DFT results

| compound | symmetry | functional | result |
|---|---|---|---|
| monoclinic Cr₂Ni₃Pt₄ intermetallic | C2/m, monoclinic | r²SCAN | plasma frequency 2.67 eV; rms Fermi velocity 2.04 ×10⁵ m/s; resistivity times mean free path 15.4 ×10⁻¹⁶ Ω m²; lowest plasma frequency 2.26 eV; highest plasma frequency 3.25 eV; resistivity times mean free path along best axis 11.7 ×10⁻¹⁶ Ω m² |
| tetragonal SrZnIn₃ intermetallic | I4mm, tetragonal | r²SCAN | formation energy -0.42 eV per atom |
| hexagonal Ti₂RhPtAl₂ intermetallic | P6̄m2, hexagonal | r²SCAN | plasma frequency 3.47 eV; rms Fermi velocity 3.39 ×10⁵ m/s; resistivity times mean free path 15.6 ×10⁻¹⁶ Ω m²; lowest plasma frequency 3.42 eV; highest plasma frequency 3.58 eV; resistivity times mean free path along best axis 13.3 ×10⁻¹⁶ Ω m² |
| trigonal silver manganese scandium chloride (AgMnScCl₆) | P3̄1c, trigonal | r2SCAN+U | magnetic moment 0.00 μB per atom |